Task: estimate the DFT (LDA) result for InAl5P4As2 in P3m1, #156.
Answer: heat of formation -0.5 eV atom⁻¹

Task: estimate the HSEsol result for ZrTiPdIn in P4mm, #99 (remark: doubtful).
Answer: mean carrier speed at the Fermi energy 3.674 10⁵ m/s

Q: What does DFT-HSE06 give for LiYSSe in R3m?
A: The calculated energy band gap is 2.6 eV.

Q: What does DFT-PBEsol give for Sn5S3Se2 in Immm, #71?
A: The heat of formation is -0.5 eV atom⁻¹.

Q: What does MACE-MPA-0 (machine-learned potential) give for SnZn4S5 in Imm2 (remark: without LO-TO splitting)?
A: The highest Γ-point phonon frequency is 298 cm⁻¹.

Q: What does MACE-MPA-0 (machine-learned potential) give for Nb3P2 in P4/mbm?
A: The V/N is 15 A^3/atom.

Task: estimate the TPSS result for TaHf2W3 in P4/mmm, #123.
Answer: density of states within about 0.2 eV of the Fermi energy 1.282 states/eV per atom

Q: What does G0W0+BSE give for Al2O3 in C2/m, #12?
A: The 589 nm refractive index with excitonic contributions included is 1.769.
Experiment gives Al2O3 (phase not stated) a refractive index of 1.76 (mean index).

Q: What does DFT-r2SCAN give for Ti3Pt2Si in P4/mmm, #123 (constrained to the Ti3Pt2Ga lattice)?
A: The calculated energy band gap is 0.0 eV.

Q: What does PBEsol+D3(BJ) give for wurtzite MgSe (+2% biaxial (0001) strain at constant perpendicular cell length)?
A: The elastic strain energy is 7.005 meV/atom and the direction-averaged in-plane stress σip (positive for tension) is 2.178 GPa.

Task: estimate the HSEsol result for SrNi2Zn2 in Fmmm.
Answer: calculated energy band gap 0.0 eV

Task: estimate the DFT-r2SCAN result for Sr2PtAl in R3m, #160 (under uniaxial strain of +2% in the [11-20] direction).
Answer: density of states within about 0.2 eV of the Fermi energy 0.773 states/eV per atom, mean carrier speed at the Fermi energy 4.439 10⁵ m/s and uniaxial stress (tension positive) 0.527 GPa

Q: What does DFT-PBEsol give for TiHf2Ga in P4/mmm (on the lattice of TiNb2Ga)?
A: The ρλ along the c-axis is 12.26 10⁻¹⁶ Ω m².

Q: What does DFT-HSE06 give for ScGaAlN3 in I4mm, #107 (+4.5% (110) biaxial strain)?
A: The strain perpendicular to the (110) plane is -3.234 %.

Task: estimate the DFT-r2SCAN result for Rb2InScS4 in P-3m1, #164 (remark: without LO-TO splitting).
Answer: highest Γ-point phonon frequency 348 cm⁻¹

Q: What does BLYP give for ScZnNiIn in F-43m, #216?
A: The heat of formation is -0.3 eV atom⁻¹.

Task: estimate the DFT (LDA) result for Sr2SbBr in I41/amd, #141.
Answer: elastic tensor component C33 53.82 GPa, elastic tensor component C44 12.67 GPa, Poisson's ratio νH in the Hill approximation 0.245, longitudinal sound speed in the polycrystalline material 3.511 km s⁻¹, speed of sound (shear waves, polycrystal) 2.040 km s⁻¹ and ΘD (elastic) 209.7 K

Q: What does DFT (LDA) give for AlGa2PBi2 in I-4m2, #119?
A: The elastic tensor component C33 is 86.94 GPa, the elastic tensor component C44 is 36.91 GPa, the Poisson's ratio νH in the Hill approximation is 0.271, the longitudinal sound speed in the polycrystalline material is 3.880 km s⁻¹, the speed of sound (shear waves, polycrystal) is 2.174 km s⁻¹ and the ΘD (elastic) is 241.2 K.

Q: What does TM give for TiRu7 in Fmm2, #42?
A: The density of states within about 0.2 eV of the Fermi energy is 0.924 states/eV per atom.

Q: What does DFT-r2SCAN give for Rh2PdAuNi4Ge4 in I4mm (-0.8% biaxial strain in the (001) plane)?
A: The lowest q = 0 optical phonon frequency ν_opt (minus sign if imaginary) is 65.02 cm⁻¹.

Task: estimate the DFT-HSE06 result for HgMoN2 in P63mc, #186.
Answer: calculated energy band gap 0.0 eV

Q: What does AM05 give for SrAlO3 in Pm-3m?
A: The density of states within about 0.2 eV of the Fermi energy is 0.772 states/eV per atom.

Task: estimate the DFT-r2SCAN result for CaLa2Li3 in P4/mmm, #123.
Answer: theoretical density 3.079 g cm⁻³, ⟨dNN⟩ 3.399 Å, lattice parameter a 3.852 Å, lattice parameter c 12.31 Å and average Li-site bond length (8 nearest neighbors) 3.410 Å

Task: estimate the DFT-HSE06 result for HfZr5In3N3 in Cm.
Answer: heat of formation -1.2 eV atom⁻¹